Calculated properties

amorphous multicomponent oxide with In, Ga and Zn cations in a mole ratio of 2:1:1, O atom (bonded to 2 In, 1 Ga and 1 Zn; 3.01 Å from the defect) at an O vacancy with one H 3.1 Å away (charge -1; as H on metal; the missing O was bonded to 1 Ga and 2 Zn; the metals nearest to the vacant site are Zn at 1.6 Å, Ga at 1.6 Å, Zn at 2.2 Å, Zn at 2.6 Å and In at 3.3 Å) by HSE06 on r²SCAN geometries (remark: such values missed their lab check; a learned potential made the glass; the structure isn't a minimum in HSE06; it may ionize in a larger cell; metals trap two of the electrons, and in HSE06 such forms are almost never as stable as charge +1) -> C_Q(¹⁷O) 2.81 MHz
amorphous Ga-Zn-O with Ga:Zn = 1:1, O atom (bonded to 2 Ga and 1 Zn; 3.30 Å from the defect) at an O vacancy with one H 2.4 Å away (charge -1; as H on metal; the missing O was bonded to 1 Ga and 2 Zn; the metals nearest to the vacant site are Ga at 1.4 Å, Zn at 1.6 Å, Zn at 1.7 Å, Ga at 3.3 Å and Ga at 3.4 Å) by LAK on r²SCAN geometries (remark: such values missed their lab check; a learned potential made the glass; metals trap two of the electrons; the sign means little, as η is near 1) -> C_Q(¹⁷O) 3.68 MHz
amorphous In-Ga-O with In:Ga = 2:1, O atom (bonded to 4 In; 3.07 Å from the defect) at an O vacancy holding one H (charge -1; as H on metal; the missing O was bonded to 2 In and 1 Ga; nearest metals In at 1.6 Å, Ga at 1.8 Å, In at 2.2 Å, In at 3.5 Å and In at 3.5 Å) by r²SCAN (remark: such values missed their lab check; a learned potential made the glass; it may ionize in a larger cell; metals trap two of the electrons, and in HSE06 such forms are almost never as stable as charge +1) -> C_Q(¹⁷O) 2.85 MHz, electric-field-gradient (EFG) asymmetry η 0.37
amorphous multicomponent oxide with In, Ga and Zn cations in a mole ratio of 3:2:1, O atom (bonded to 2 In and 1 Ga at 1.85 to 2.15 Å), undefected host, quenched structure no. 7 by LAK on r²SCAN geometries (remark: such values missed their lab check; a learned potential made the glass) -> C_Q(¹⁷O) 5.21 MHz
amorphous Ga-Zn-O with Ga:Zn = 1:2, O atom (bonded to 1 Ga and 3 Zn; to 1 Ga and 2 Zn without the defect; 3.41 Å from the defect) at interstitial H (charge -1; as H on metal; nearest metals Zn at 1.6 Å, Zn at 1.6 Å, Ga at 3.0 Å, Zn at 3.5 Å and Zn at 3.6 Å) by HSE06 on r²SCAN geometries (remark: such values missed their lab check; a learned potential made the glass; usually not the lowest form at this charge; includes a lasting rearrangement of the glass) -> C_Q(¹⁷O) 5.56 MHz
amorphous multicomponent oxide with In, Ga and Zn cations in a mole ratio of 1:4:1, O atom (bonded to 3 Ga and 1 Zn; 3.94 Å from the defect) at interstitial H (charge -1; as a hydroxyl; nearest metals Ga at 2.3 Å, Ga at 2.5 Å, Ga at 2.5 Å, Ga at 2.9 Å and In at 3.3 Å) by r²SCAN (remark: such values missed their lab check; a learned potential made the glass; metals trap two of the electrons, and in HSE06 such forms are almost never as stable as charge +1; includes a lasting rearrangement of the glass) -> C_Q(¹⁷O) 3.15 MHz, electric-field-gradient (EFG) asymmetry η 0.86
amorphous In-Ga-O with In:Ga = 3:1, O atom (bonded to 2 In and 1 Ga at 1.90 to 2.10 Å), undefected host, quenched structure no. 6 by LAK on r²SCAN geometries (remark: such values missed their lab check; a learned potential made the glass) -> C_Q(¹⁷O) 4.96 MHz
amorphous Ga-Zn-O with Ga:Zn = 1:5, O atom (bonded to 1 Ga and 2 Zn; to 1 Ga and 3 Zn without the defect; 2.64 Å from the defect) at an O vacancy holding one H (charge -1; as H on metal; the missing O was bonded to 4 Zn; nearest metals Zn at 1.6 Å, Zn at 1.8 Å, Zn at 2.1 Å, Zn at 2.3 Å and Zn at 3.1 Å) by r²SCAN (remark: such values missed their lab check; a learned potential made the glass; it may ionize in a larger cell; metals trap two of the electrons, and in HSE06 such forms are almost never as stable as charge +1) -> C_Q(¹⁷O) 4.66 MHz, electric-field-gradient (EFG) asymmetry η 0.33
amorphous Ga-Zn oxide (Ga:Zn = 5:1), O atom (bonded to 3 Ga; 2.94 Å from the defect) at an O vacancy (charge +2; the missing O was bonded to 3 Ga; nearest metals Ga at 2.1 Å, Ga at 2.6 Å, Ga at 2.7 Å, Ga at 2.9 Å and Ga at 3.8 Å) by HSE06 on r²SCAN geometries (remark: such values missed their lab check; a learned potential made the glass; includes a lasting rearrangement of the glass) -> C_Q(¹⁷O) 6.94 MHz
amorphous In-Zn oxide (In:Zn = 2:1), O atom (bonded to 4 In at 2.14 to 2.22 Å), defect-free, quenched sample 4 by r²SCAN with semicore states (remark: such values missed their lab check; a learned potential made the glass) -> C_Q(¹⁷O) -1.46 MHz
amorphous In-Ga-Zn oxide (In:Ga:Zn = 1:3:2), O atom (bonded to 3 Ga; 3.04 Å from the defect) at an O vacancy (charge +2; the missing O was bonded to 3 Ga; nearest metals Ga at 1.9 Å, Ga at 2.1 Å, Ga at 2.4 Å, Ga at 3.3 Å and Ga at 3.3 Å) by LAK on r²SCAN geometries (remark: such values missed their lab check; a learned potential made the glass; includes a lasting rearrangement of the glass) -> C_Q(¹⁷O) 4.48 MHz
amorphous In-Ga-Zn oxide (In:Ga:Zn = 2:3:1), O atom (bonded to 2 In, 1 Ga and 1 Zn; 2.69 Å from the defect) at an O vacancy holding one H (charge +1; as H on metal; the missing O was bonded to 3 In and 1 Ga; nearest metals In at 2.3 Å, In at 2.4 Å, Ga at 2.4 Å, In at 2.5 Å and Ga at 2.8 Å) by HSE06 on r²SCAN geometries (remark: such values missed their lab check; a learned potential made the glass) -> C_Q(¹⁷O) 3.68 MHz